Relaxed structures from a DFT study of these cases:
- an O vacancy with added NH near the interface of amorphous HfO2 on amorphous SiO2
- an O vacancy near the interface of amorphous HfO2 on amorphous SiO2

They can include metastable forms and reference structures, such as a clean host or a free molecule. Learned potentials proposed many of the starting structures, and made any amorphous part.

A periodic cell (HHf40NO149Si35, charge +4), relaxed in r2SCAN:
226
Lattice="11 0 0 0 11 0 0 0 24.3671" pbc="T T T"
Si 7.922 2.34 0.127
O 6.91 3.627 0.112
Hf 7.976 7.336 0.071
Hf 3.17 10.739 0.2
O 0.653 8.624 0.435
O 1.099 3.26 0.562
Hf 4.303 7.625 0.802
O 6.984 1.2 0.919
O 9.253 2.783 1.001
Hf 10.56 4.667 1.062
Hf 10.725 10.239 1.211
O 1.499 0.233 1.322
O 8.688 5.744 1.322
O 6.215 8.051 1.263
O 8.976 8.646 1.43
Hf 7.228 10.023 1.471
O 3.904 0.847 1.834
O 3.252 9.212 1.917
O 9.043 0.134 1.965
Hf 2.185 2.119 2.003
O 0.569 5.967 2.273
O 4.214 3.341 2.388
O 3.459 6.697 2.407
Hf 5.66 1.917 2.528
O 7.37 2.967 2.925
O 0.206 9.098 2.944
O 5.755 10.733 2.875
O 0.23 1.656 3.01
Hf 9.26 1.893 3.006
Hf 7.845 4.946 2.998
O 9.795 4.126 3.194
Hf 1.716 7.685 3.15
O 1.696 3.616 3.352
O 7.606 9.263 3.382
Hf 3.987 5.032 3.507
O 5.946 5.501 3.484
Hf 9.358 8.315 3.474
Hf 3.68 10.463 3.476
O 2.673 1.132 3.984
O 8.272 6.663 4.105
Hf 0.385 5.065 4.236
O 8.291 0.639 4.385
O 2.248 6.01 4.519
O 10.99 7.168 4.521
O 2.814 8.754 4.517
O 5.56 1.596 4.55
Hf 6.638 10.298 4.787
Hf 1.136 2.108 4.904
O 3.927 3.841 5.243
O 9.972 2.286 5.313
O 4.616 10.31 5.293
O 0.411 0.169 5.44
O 7.476 4.428 5.357
O 9.358 9.127 5.438
O 4.551 6.346 5.513
Hf 6.653 6.342 5.502
O 6.178 8.336 5.46
O 1.278 3.934 5.793
O 10.058 5.24 5.824
Hf 9.396 0.187 6.002
Hf 4.468 2.092 6.1
Hf 4.207 8.393 6.1
Hf 8.954 3.677 6.353
Hf 2.846 5.234 6.419
Hf 10.11 7.308 6.368
O 7.404 10.812 6.624
O 2.393 1.561 6.657
O 8.178 6.813 6.946
O 0.426 8.659 7.115
Hf 1.298 10.694 7.135
O 5.925 2.781 7.403
O 1.022 6.034 7.435
O 2.785 9.401 7.446
O 3.397 6.917 7.609
O 4.652 0.67 7.744
O 8.504 2.049 7.746
O 10.449 0.032 7.851
O 3.547 3.897 7.864
O 5.976 5.816 8.025
O 5.103 8.906 7.987
Hf 6.71 0.817 8.208
O 9.293 4.454 8.25
O 0.7 3.071 8.427
Hf 1.658 7.762 8.454
Hf 2.484 2.36 8.748
Hf 8.001 6.197 8.919
O 2.137 0.378 9.009
Hf 5.439 3.949 9.019
Hf 0.221 4.892 9.027
O 9.966 6.838 9.014
Hf 3.921 10.244 9.08
Hf 5.01 7.284 9.179
O 8.17 10.553 9.253
Hf 8.699 2.942 9.591
O 7.019 7.77 9.601
O 7.275 4.514 9.797
O 0.475 9.044 9.823
Hf 10.083 10.632 9.781
O 5.815 10.787 9.806
O 6.822 2.135 9.867
O 3.162 8.227 9.871
O 4.254 2.493 9.977
O 1.221 6.433 10.041
O 1.96 3.953 10.333
O 4.288 5.669 10.251
O 9.975 1.497 10.429
O 10.179 4.069 10.665
Hf 7.244 9.473 10.778
Hf 10.482 7.58 10.896
O 5.234 8.527 11.105
O 9.267 9.226 11.092
N 2.679 4.432 11.239
Hf 5.395 1.383 11.277
O 8.727 6.474 11.331
O 3.91 10.771 11.291
Hf 2.817 6.629 11.476
O 7.183 0.154 12.013
Si 4.329 9.436 12.108
Hf 10.687 2.749 12.15
O 1.349 1.691 12.275
O 0.865 6.946 12.371
O 6.418 2.406 12.652
O 2.989 8.673 12.666
O 7.263 8.124 12.77
O 3.947 1.831 12.852
O 9.049 2.005 12.88
Si 8.329 6.857 12.859
Si 7.585 1.377 13.097
O 3.452 6.218 13.267
Si 2.424 1.399 13.426
H 4.372 2.502 13.417
O 9.706 7.587 13.367
O 5.275 9.7 13.406
O 0.444 3.931 13.517
O 2.288 10.836 13.73
O 7.827 5.742 13.893
Si 0.222 7.261 13.861
Si 6.308 8.606 14.068
Si 2.33 9.295 14.093
O 0.886 8.644 14.326
O 5.541 7.282 14.523
O 7.425 0.838 14.591
Si 4.347 6.154 14.588
O 4.884 4.626 14.656
O 2.441 2.14 14.855
O 0.28 6.096 14.933
Si 0.015 4.479 14.971
O 9.447 4.096 15.069
O 7.302 9.289 15.124
Si 8.131 4.969 15.331
O 3.252 9.02 15.357
Si 7.788 10.747 15.714
O 6.994 3.949 15.848
O 4.822 2.314 15.961
Si 5.389 3.835 15.993
O 3.585 6.417 15.991
O 9.345 10.861 16.128
Si 3.294 1.826 16.234
O 0.71 3.924 16.291
O 8.465 6.082 16.459
O 3.192 0.274 16.584
Si 3.441 9.714 16.82
O 0.362 1.317 16.898
O 6.989 0.049 17.065
O 4.762 4.524 17.322
O 4.947 9.514 17.286
Si 10.026 0.562 17.438
O 2.584 2.625 17.439
Si 0.978 2.757 17.382
Si 4.231 6.058 17.444
O 5.571 6.91 17.712
O 2.504 9.009 17.915
Si 8.912 5.828 18.009
Si 6.191 10.111 18.094
O 9.145 1.708 18.196
O 9.027 4.254 18.268
O 10.262 6.632 18.368
O 3.148 6.466 18.567
O 7.041 8.835 18.613
O 10.28 10.435 18.568
O 0.308 3.107 18.81
Si 6.546 7.324 18.925
Si 9.694 3.005 19.015
O 7.798 6.354 19.021
Si 2.607 7.912 19.112
O 5.817 0.028 19.363
O 1.161 7.744 19.728
Si 10.644 7.257 19.812
Si 9.752 10.146 20.075
O 3.596 8.447 20.305
O 9.757 8.544 20.258
O 5.845 7.14 20.358
O 8.274 10.725 20.375
Si 6.815 0.379 20.582
O 9.366 2.92 20.599
O 6.933 1.976 20.753
O 10.454 6.127 20.979
O 10.761 10.894 21.114
Si 4.576 7.549 21.239
Si 8.072 2.797 21.551
O 3.731 6.263 21.728
O 6.126 10.797 21.927
O 7.541 4.259 21.988
Si 10.606 6.541 22.537
O 0.954 7.503 22.496
O 5.233 8.358 22.52
Si 0.288 0.327 22.558
O 0.844 1.864 22.569
O 2.425 4.104 22.773
O 5.012 4.197 22.758
Si 3.696 5.131 22.892
O 1.601 10.29 22.915
O 8.357 2.001 22.969
Si 6.01 9.686 23.049
O 9.332 7.362 23.065
Si 6.51 4.584 23.194
Si 1.484 8.663 23.439
Si 1.821 2.787 23.479
O 10.773 5.326 23.617
O 6.633 6.107 23.665
O 10.308 0.007 23.781
O 3.055 8.652 23.846
O 7.429 9.348 23.784
O 2.937 1.78 24.123
O 3.763 5.939 24.29
O 5.152 10.243 24.338

A periodic cell (HHf40NO149Si35, charge +4), relaxed in r2SCAN:
226
Lattice="11 0 0 0 11 0 0 0 24.3671" pbc="T T T"
Hf 8 7.326 0.063
Si 7.953 2.298 0.177
O 6.971 3.606 0.16
Hf 3.207 10.704 0.232
O 0.711 8.588 0.47
O 1.128 3.248 0.565
Hf 4.315 7.574 0.816
O 7 1.175 0.968
O 9.282 2.747 1.046
Hf 10.581 4.636 1.083
Hf 10.748 10.198 1.243
O 8.698 5.719 1.326
O 6.224 8.025 1.251
O 1.512 0.206 1.372
O 8.984 8.604 1.455
Hf 7.245 9.995 1.502
O 3.916 0.825 1.87
O 3.311 9.2 1.914
O 9.059 0.098 1.971
Hf 2.191 2.097 2.032
O 0.54 5.944 2.31
O 4.199 3.311 2.423
O 3.439 6.65 2.405
Hf 5.657 1.889 2.572
O 5.765 10.709 2.915
Hf 9.241 1.858 3.041
O 7.367 2.942 2.968
Hf 7.844 4.919 2.98
O 0.189 9.042 2.979
O 0.205 1.627 3.061
O 9.774 4.098 3.231
Hf 1.695 7.627 3.175
O 1.662 3.594 3.369
O 7.594 9.211 3.405
Hf 3.967 5.001 3.54
O 5.941 5.436 3.529
Hf 9.34 8.25 3.505
Hf 3.67 10.44 3.5
O 2.661 1.119 4.018
O 8.249 6.591 4.124
Hf 0.331 5.032 4.29
O 8.294 0.572 4.379
O 2.212 5.988 4.525
O 2.814 8.719 4.512
O 5.549 1.586 4.585
O 10.949 7.117 4.581
Hf 6.63 10.255 4.831
Hf 1.103 2.086 4.931
O 3.883 3.832 5.275
O 4.61 10.283 5.309
O 9.919 2.241 5.44
O 0.408 0.127 5.453
O 7.44 4.375 5.519
O 4.523 6.322 5.524
Hf 6.634 6.277 5.533
O 6.169 8.303 5.5
O 9.306 9.075 5.46
O 1.25 3.922 5.81
O 10.018 5.178 5.921
Hf 9.392 0.077 5.981
Hf 4.447 2.088 6.121
Hf 4.193 8.37 6.112
Hf 2.799 5.241 6.44
Hf 8.915 3.626 6.529
Hf 10.098 7.234 6.458
O 2.344 1.572 6.682
O 7.383 10.916 6.662
O 8.146 6.804 6.969
O 0.385 8.683 7.124
Hf 1.235 10.683 7.181
O 0.954 6.064 7.449
O 2.751 9.413 7.442
O 5.842 2.822 7.455
O 3.353 6.929 7.612
O 4.61 0.686 7.743
O 10.376 0.101 7.867
O 3.466 3.953 7.896
O 5.06 8.906 7.998
O 8.374 2.179 8.055
O 5.945 5.849 8.065
Hf 6.676 0.907 8.28
O 0.618 3.147 8.415
O 9.199 4.494 8.435
Hf 1.633 7.777 8.448
Hf 2.382 2.394 8.7
O 2.082 0.409 9.021
Hf 7.943 6.237 8.951
O 9.927 6.923 8.977
Hf 5.354 3.988 9.086
Hf 0.122 4.915 9.103
Hf 3.878 10.262 9.051
Hf 4.982 7.313 9.221
O 8.128 10.693 9.331
O 6.995 7.843 9.612
O 0.449 9.148 9.787
O 5.732 10.821 9.817
Hf 10.059 10.78 9.836
Hf 8.522 3.024 9.926
O 7.152 4.627 9.942
O 3.121 8.233 9.889
O 6.565 2.245 10.003
O 4.074 2.569 9.962
O 1.171 6.472 10.049
O 4.217 5.689 10.268
O 1.798 3.938 10.445
O 9.988 1.591 10.601
O 10.158 4.16 10.812
Hf 10.464 7.699 10.836
Hf 7.202 9.555 10.792
O 5.202 8.519 11.127
O 9.247 9.327 11.107
Hf 5.068 1.403 11.306
O 8.752 6.583 11.344
O 3.8 10.717 11.268
N 2.475 4.416 11.368
Hf 2.77 6.646 11.486
O 7.058 0.233 11.986
H 3.032 3.025 12.15
Si 4.278 9.422 12.11
O 8.376 2.567 12.345
O 3.162 2.037 12.351
Hf 10.373 2.947 12.437
O 0.795 7.09 12.359
O 2.965 8.651 12.711
O 7.241 8.195 12.761
O 0.598 1.488 12.913
O 5.853 2.188 12.923
Si 8.32 6.946 12.863
Si 7.316 1.506 13.005
O 3.511 6.21 13.227
O 0.795 4.076 13.379
O 5.232 9.764 13.385
Si 2.101 1.435 13.485
O 9.634 7.665 13.506
O 2.43 10.879 13.69
O 7.803 5.762 13.824
Si 0.186 7.387 13.862
Si 6.296 8.709 14.051
Si 2.329 9.354 14.114
O 0.856 8.764 14.342
O 7.823 0.997 14.438
O 9.61 4.045 14.45
Si 4.412 6.188 14.548
O 5.541 7.388 14.536
O 5.066 4.715 14.604
Si 0.195 4.562 14.795
O 2.453 2.175 14.864
O 0.347 6.174 14.885
O 7.314 9.46 15.038
Si 8.27 4.819 15.088
O 3.217 9.081 15.399
O 7.155 3.791 15.64
Si 7.901 10.885 15.617
Si 5.53 3.848 15.897
O 3.592 6.367 15.933
O 4.853 2.375 15.971
Si 3.319 1.904 16.225
O 0.551 3.938 16.212
O 9.421 10.853 16.16
O 8.821 5.732 16.295
O 3.15 0.367 16.655
Si 3.468 9.805 16.838
O 7.024 0.259 16.907
O 0.411 1.353 16.907
O 5.036 4.63 17.242
O 5.016 9.706 17.168
Si 0.972 2.829 17.335
O 2.585 2.795 17.364
Si 4.305 6.088 17.373
Si 10.111 0.551 17.466
O 5.507 7.13 17.614
Si 8.986 5.709 17.925
O 2.631 9.017 17.959
Si 6.282 10.276 17.951
O 9.217 1.667 18.251
O 8.914 4.196 18.439
O 10.332 6.476 18.37
O 7.14 8.972 18.401
O 3.212 6.412 18.519
O 10.41 10.42 18.578
O 7.791 6.451 18.652
Si 6.597 7.481 18.745
O 0.314 3.195 18.764
Si 9.728 2.975 19.079
Si 2.686 7.856 19.099
O 5.942 0.112 19.281
O 1.222 7.665 19.675
Si 10.709 7.172 19.786
Si 9.841 10.086 20.065
O 6.003 7.295 20.238
O 9.82 8.476 20.183
O 3.647 8.364 20.319
O 8.361 10.67 20.349
Si 6.912 0.35 20.549
O 9.485 2.838 20.677
O 7.042 1.937 20.779
O 10.506 6.088 20.995
O 10.829 10.806 21.144
Si 4.72 7.511 21.189
Si 8.166 2.741 21.606
O 3.96 6.159 21.658
O 6.189 10.722 21.852
O 7.632 4.207 22.03
O 0.993 7.485 22.506
O 5.314 8.312 22.505
Si 0.339 0.283 22.583
O 0.889 1.825 22.585
Si 10.644 6.524 22.55
O 2.498 4.061 22.76
O 5.088 4.103 22.801
Si 3.792 5.073 22.862
O 8.4 1.942 23.028
Si 6.054 9.666 23.027
O 1.656 10.261 22.955
O 9.367 7.354 23.062
Si 6.58 4.533 23.221
Si 1.866 2.763 23.49
Si 1.533 8.629 23.465
O 10.801 5.317 23.644
O 6.686 6.066 23.657
O 7.459 9.34 23.803
O 10.357 10.959 23.803
O 3.107 8.611 23.854
O 2.96 1.752 24.163
O 3.809 5.912 24.244
O 5.177 10.267 24.28

A periodic cell (HHf40NO149Si35, charge +3, net moment 1 μB), relaxed in r2SCAN:
226
Lattice="11 0 0 0 11 0 0 0 24.3671" pbc="T T T"
O 6.911 3.641 0.13
Hf 7.965 7.345 0.112
Si 7.908 2.346 0.168
Hf 3.177 10.753 0.224
O 0.654 8.644 0.47
O 1.09 3.28 0.572
Hf 4.288 7.639 0.827
O 6.966 1.214 0.954
O 9.239 2.793 1.036
Hf 10.544 4.669 1.11
O 1.494 0.247 1.33
O 6.201 8.06 1.28
Hf 10.722 10.261 1.259
O 8.666 5.754 1.359
O 8.959 8.657 1.466
Hf 7.222 10.047 1.508
O 3.912 0.861 1.844
O 3.27 9.246 1.924
O 9.024 0.145 1.984
Hf 2.178 2.128 2.022
O 0.538 5.983 2.305
O 4.179 3.354 2.404
O 3.42 6.719 2.407
Hf 5.632 1.938 2.6
O 5.759 10.771 2.924
O 0.198 1.657 3.016
Hf 9.241 1.909 3.044
O 7.348 2.978 2.962
Hf 7.818 4.96 3.045
O 0.181 9.107 2.978
O 9.776 4.136 3.225
Hf 1.688 7.693 3.189
O 1.657 3.626 3.359
O 7.584 9.274 3.417
Hf 3.963 5.054 3.511
O 5.917 5.509 3.493
Hf 9.329 8.308 3.509
Hf 3.67 10.484 3.502
O 2.611 1.126 3.938
O 8.241 6.671 4.13
Hf 0.356 5.075 4.276
O 8.284 0.647 4.407
O 2.228 6.033 4.524
O 2.799 8.769 4.533
O 5.468 1.647 4.612
O 10.969 7.174 4.559
Hf 6.628 10.312 4.843
Hf 1.129 2.127 4.923
O 3.913 3.911 5.237
O 4.611 10.3 5.304
O 9.96 2.302 5.351
O 7.464 4.442 5.383
O 0.425 0.186 5.452
O 4.531 6.391 5.525
O 6.181 8.354 5.519
O 9.343 9.137 5.451
Hf 6.639 6.352 5.572
O 1.283 3.97 5.798
O 10.038 5.231 5.875
Hf 9.425 0.137 5.991
Hf 4.2 8.417 6.126
Hf 4.442 2.214 6.217
Hf 8.924 3.671 6.411
Hf 2.833 5.272 6.431
Hf 10.146 7.311 6.439
O 2.4 1.59 6.612
O 7.417 10.882 6.66
O 8.184 6.865 6.934
O 0.425 8.745 7.114
Hf 1.322 10.808 7.18
O 0.978 6.144 7.387
O 5.957 2.851 7.459
O 2.778 9.471 7.501
O 3.378 6.956 7.62
O 4.7 0.71 7.741
O 3.559 3.885 7.83
O 10.444 0.118 7.851
O 8.485 2.144 7.881
O 6.001 5.886 7.99
O 5.07 8.949 8.016
Hf 6.749 0.911 8.254
O 0.634 3.183 8.324
O 9.218 4.523 8.29
Hf 1.657 7.838 8.447
Hf 7.978 6.262 8.904
O 2.167 0.519 9.023
Hf 2.379 2.581 8.956
Hf 0.143 4.954 8.987
O 9.927 6.956 8.952
Hf 5.44 4.021 9.092
Hf 3.938 10.367 9.058
Hf 5.009 7.344 9.222
O 8.178 10.628 9.273
O 7.037 7.845 9.594
Hf 8.668 3.032 9.729
O 0.503 9.136 9.813
Hf 10.102 10.707 9.787
O 5.812 10.866 9.83
O 7.244 4.616 9.871
O 6.785 2.21 9.972
O 4.263 2.591 10.042
O 1.117 6.519 9.978
O 3.144 8.072 9.962
O 4.372 5.622 10.212
O 10.053 1.565 10.411
N 2.026 4.287 10.448
O 10.185 4.169 10.651
Hf 7.255 9.545 10.781
Hf 10.492 7.653 10.867
O 1.697 3.085 10.954
O 5.268 8.578 11.055
O 9.283 9.295 11.098
Hf 5.311 1.403 11.328
Hf 2.743 6.303 11.318
O 8.779 6.533 11.337
O 3.858 10.746 11.274
O 7.199 0.231 11.99
Hf 10.765 2.777 12.129
Si 4.297 9.398 12.072
O 0.843 6.926 12.334
O 8.873 2.321 12.612
O 0.956 1.305 12.698
O 3.652 1.943 12.738
O 7.287 8.147 12.744
O 3.067 8.547 12.722
O 6.228 2.344 12.807
Si 8.371 6.901 12.863
Si 7.573 1.468 13.049
O 3.413 5.99 13.127
H 4.035 2.655 13.281
O 5.288 9.72 13.34
O 9.721 7.639 13.422
Si 2.309 1.289 13.534
O 0.546 3.927 13.52
Si 0.251 7.265 13.835
O 2.594 10.747 13.814
O 7.85 5.774 13.885
Si 6.277 8.596 14.001
Si 2.445 9.202 14.131
O 5.465 7.252 14.343
O 0.961 8.624 14.32
O 7.691 0.848 14.521
Si 4.328 6.064 14.451
O 4.91 4.556 14.579
O 2.416 2.076 14.934
Si 0.059 4.481 14.948
O 0.309 6.097 14.913
O 9.486 4.091 15.004
O 7.24 9.282 15.092
Si 8.163 4.949 15.288
O 3.294 8.941 15.456
Si 7.783 10.73 15.672
O 7.022 3.915 15.78
Si 5.415 3.802 15.939
O 3.59 6.346 15.868
O 4.822 2.292 15.992
O 9.295 10.747 16.243
Si 3.3 1.801 16.288
O 0.708 3.926 16.296
O 8.493 6.021 16.456
O 3.202 0.252 16.651
O 6.844 0.082 16.926
O 0.312 1.313 16.889
Si 3.405 9.691 16.893
O 4.804 4.538 17.253
Si 4.27 6.074 17.33
Si 0.956 2.744 17.376
Si 10.018 0.523 17.481
O 2.563 2.603 17.478
O 4.87 9.479 17.468
O 5.62 6.928 17.567
Si 8.888 5.773 18.017
O 2.401 9.017 17.952
Si 6.196 10.139 18.059
O 9.12 1.653 18.248
O 8.951 4.201 18.311
O 10.248 6.541 18.407
O 3.217 6.506 18.471
O 7.107 8.864 18.488
O 10.355 10.432 18.621
O 0.275 3.096 18.799
Si 6.549 7.37 18.814
Si 9.67 2.969 19.043
O 7.766 6.362 18.984
Si 2.595 7.883 19.102
O 5.905 0.051 19.348
O 1.183 7.577 19.735
Si 10.645 7.183 19.84
Si 9.802 10.115 20.112
O 5.811 7.246 20.235
O 3.538 8.446 20.317
O 9.81 8.511 20.262
O 8.317 10.68 20.406
Si 6.872 0.367 20.595
O 9.395 2.901 20.638
O 6.982 1.962 20.77
O 10.425 6.097 21.039
Si 4.58 7.572 21.204
O 10.788 10.871 21.16
Si 8.097 2.791 21.59
O 3.789 6.251 21.7
O 6.151 10.794 21.924
O 7.555 4.254 22.004
O 0.936 7.522 22.523
O 5.25 8.368 22.483
Si 0.297 0.335 22.601
O 0.845 1.876 22.589
Si 10.589 6.555 22.585
O 2.435 4.119 22.78
O 5.024 4.194 22.768
Si 3.715 5.141 22.888
O 8.358 2.001 23.012
O 1.61 10.303 22.951
O 9.32 7.39 23.099
Si 6.018 9.687 23.052
Si 6.52 4.589 23.209
Si 1.821 2.808 23.498
Si 1.481 8.674 23.472
O 10.758 5.348 23.668
O 6.645 6.116 23.661
O 10.311 0.017 23.815
O 7.424 9.354 23.811
O 3.056 8.653 23.858
O 2.936 1.798 24.14
O 3.775 5.959 24.278
O 5.147 10.251 24.324

A periodic cell (HHf40NO149Si35, charge +3, net moment 1 μB), relaxed in r2SCAN:
226
Lattice="11 0 0 0 11 0 0 0 24.3671" pbc="T T T"
Si 7.906 2.345 0.145
O 6.904 3.637 0.105
Hf 7.968 7.343 0.104
Hf 3.175 10.753 0.212
O 0.647 8.648 0.465
O 1.086 3.273 0.566
Hf 4.29 7.638 0.817
O 6.967 1.215 0.939
O 9.235 2.788 1.018
Hf 10.537 4.662 1.088
O 1.499 0.242 1.321
O 6.202 8.054 1.268
Hf 10.718 10.264 1.259
O 8.664 5.751 1.355
O 8.962 8.653 1.46
Hf 7.22 10.041 1.498
O 3.908 0.864 1.836
O 3.269 9.241 1.912
O 9.015 0.139 1.982
Hf 2.172 2.123 2.015
O 0.542 5.971 2.282
O 4.188 3.359 2.41
O 3.434 6.717 2.408
Hf 5.636 1.937 2.577
O 5.755 10.761 2.905
O 0.19 1.632 3.001
Hf 9.233 1.901 3.036
O 7.347 2.983 2.952
Hf 7.83 4.964 3.05
O 0.184 9.107 2.971
O 9.779 4.124 3.208
Hf 1.687 7.687 3.17
O 1.64 3.605 3.348
O 7.578 9.26 3.405
Hf 3.984 5.062 3.523
O 5.934 5.515 3.507
Hf 9.332 8.313 3.511
Hf 3.669 10.478 3.486
O 2.612 1.119 3.94
O 8.26 6.667 4.145
Hf 0.364 5.061 4.248
O 8.267 0.64 4.404
O 2.226 6.022 4.511
O 10.979 7.17 4.541
O 2.795 8.763 4.513
O 5.481 1.629 4.589
Hf 6.622 10.294 4.825
Hf 1.112 2.107 4.913
O 3.902 3.886 5.24
O 9.953 2.285 5.329
O 4.606 10.294 5.289
O 0.396 0.166 5.445
O 7.475 4.436 5.389
O 4.525 6.367 5.511
O 6.175 8.333 5.498
O 9.345 9.137 5.45
Hf 6.638 6.34 5.59
O 1.275 3.95 5.778
O 10.05 5.226 5.845
Hf 9.392 0.149 6.004
Hf 4.19 8.402 6.106
Hf 4.432 2.168 6.172
Hf 8.946 3.669 6.401
Hf 2.811 5.262 6.423
Hf 10.156 7.279 6.416
O 2.38 1.559 6.607
O 7.389 10.845 6.654
O 8.209 6.854 6.954
O 0.423 8.699 7.124
Hf 1.296 10.75 7.153
O 5.905 2.841 7.444
O 0.979 6.092 7.42
O 2.773 9.442 7.453
O 3.379 6.944 7.607
O 4.657 0.699 7.739
O 8.455 2.099 7.819
O 3.504 3.903 7.842
O 10.432 0.076 7.858
O 6.002 5.889 7.955
O 5.089 8.948 7.973
Hf 6.7 0.877 8.235
O 0.607 3.111 8.28
O 9.22 4.489 8.279
Hf 1.66 7.799 8.46
Hf 2.379 2.477 8.848
Hf 8.009 6.235 8.915
O 2.133 0.454 9.017
O 9.971 6.88 9.019
Hf 5.391 4.033 9.056
Hf 0.207 4.879 9.067
Hf 3.91 10.291 9.061
Hf 5.035 7.345 9.186
O 8.171 10.621 9.281
O 7.052 7.828 9.586
Hf 8.62 3.005 9.662
O 7.208 4.599 9.838
O 0.489 9.101 9.818
Hf 10.09 10.698 9.799
O 5.795 10.828 9.81
O 6.745 2.19 9.941
O 3.183 8.232 9.878
O 4.214 2.608 9.999
O 1.232 6.458 10.032
O 4.339 5.694 10.199
O 9.973 1.563 10.435
N 1.708 3.842 10.389
O 10.065 4.151 10.669
Hf 7.255 9.53 10.786
Hf 10.501 7.629 10.879
O 5.282 8.537 11.088
O 9.283 9.276 11.102
Hf 5.266 1.415 11.291
O 3.889 10.741 11.275
O 2.339 4.389 11.408
Hf 2.817 6.476 11.442
O 8.773 6.534 11.378
O 7.169 0.206 12.004
Si 4.33 9.406 12.077
Hf 10.592 2.819 12.163
H 3.253 2.982 12.29
O 0.845 6.973 12.366
O 3.453 2.036 12.472
O 0.903 1.416 12.602
O 8.789 2.309 12.713
O 3.038 8.584 12.657
O 6.143 2.306 12.803
O 7.281 8.155 12.783
Si 8.361 6.903 12.9
Si 7.479 1.438 13.085
O 3.446 6.127 13.249
Si 2.264 1.355 13.438
O 5.276 9.713 13.374
O 0.453 3.953 13.521
O 9.703 7.639 13.475
O 2.556 10.802 13.692
O 7.837 5.769 13.912
Si 0.241 7.301 13.865
Si 6.295 8.622 14.05
Si 2.412 9.264 14.071
O 0.933 8.691 14.3
O 5.511 7.297 14.477
O 7.581 0.862 14.569
Si 4.355 6.133 14.568
O 4.938 4.633 14.651
O 2.427 2.084 14.861
O 0.337 6.13 14.937
Si 0.051 4.516 14.971
O 9.482 4.135 15.086
O 7.266 9.31 15.127
Si 8.141 4.973 15.335
O 3.282 8.977 15.371
Si 7.8 10.753 15.708
O 7.024 3.917 15.832
O 4.83 2.295 15.971
Si 5.412 3.808 15.968
O 3.599 6.393 15.978
Si 3.304 1.8 16.22
O 9.34 10.802 16.19
O 0.741 3.943 16.29
O 8.451 6.072 16.487
O 3.194 0.248 16.59
Si 3.44 9.69 16.826
O 0.344 1.327 16.88
O 6.947 0.08 17.025
O 4.798 4.511 17.305
O 4.936 9.498 17.33
O 2.589 2.598 17.429
Si 0.986 2.757 17.366
Si 4.262 6.042 17.424
Si 10.038 0.551 17.459
O 5.6 6.903 17.689
O 2.487 8.983 17.909
Si 8.906 5.813 18.03
Si 6.2 10.123 18.078
O 9.147 1.69 18.217
O 9.007 4.239 18.299
O 10.266 6.6 18.39
O 3.188 6.455 18.557
O 7.072 8.847 18.569
O 10.339 10.45 18.602
O 0.31 3.104 18.795
Si 6.559 7.343 18.906
Si 9.7 2.993 19.028
O 7.804 6.366 19.042
Si 2.617 7.888 19.106
O 5.845 0.027 19.362
O 1.181 7.684 19.733
Si 10.655 7.234 19.829
Si 9.78 10.142 20.095
O 5.847 7.189 20.337
O 3.588 8.453 20.3
O 9.79 8.539 20.26
O 8.293 10.707 20.372
Si 6.84 0.372 20.584
O 9.389 2.907 20.616
O 6.961 1.968 20.752
O 10.446 6.125 21.011
Si 4.58 7.568 21.235
O 10.761 10.894 21.151
Si 8.088 2.792 21.565
O 3.745 6.273 21.722
O 6.148 10.797 21.927
O 7.549 4.256 21.982
O 0.937 7.519 22.523
O 5.233 8.375 22.516
Si 0.285 0.339 22.593
O 0.839 1.878 22.582
Si 10.59 6.555 22.568
O 5.018 4.21 22.745
O 2.428 4.118 22.778
Si 3.703 5.144 22.891
O 1.597 10.303 22.936
O 8.354 2.002 22.987
O 9.319 7.385 23.086
Si 6.017 9.694 23.059
Si 6.517 4.593 23.188
Si 1.816 2.804 23.491
Si 1.473 8.678 23.467
O 10.749 5.338 23.643
O 6.648 6.117 23.649
O 10.306 0.022 23.815
O 7.428 9.356 23.805
O 3.048 8.658 23.853
O 2.934 1.796 24.127
O 3.773 5.949 24.288
O 5.152 10.26 24.334
